a-InGaZnO4 with OH coverage of 6.9 nm⁻², Hf atom (in Cl3Hf; bonded to 3 Cl, and to 2 O of the surface) of the adsorbed product of the step O-H* + HfCl4 → O-HfCl3* + HCl, coverage 0.86 per nm²
functional: r²SCAN on r²SCAN+rVV10 geometries
remark: one small patch, and a learned potential made the glass; the surface is metastable, as it has a lower form; the product may have lower forms
ground-state q_Bader(Hf): 2.45 e
Hf Bader charge (core-hole state, incl. hole charge): 2.51 e
gain in QTAIM electron population of the adsorbate due to the core hole (exaggerates the charge transfer): 0.41

adsorbed CF2 on alpha-quartz SiO2(0001), 9.7 geminal SiOH/nm², coverage 0.70 per nm², intact
functional: r²SCAN+rVV10
remark: at best metastable, as a reacted form is lower in r2SCAN+rVV10
smallest interatomic distance between non-bonded adsorbate C and surface H atoms: 1.82 angstrom
maximum adsorption-induced C–F bond length change: -0.010 angstrom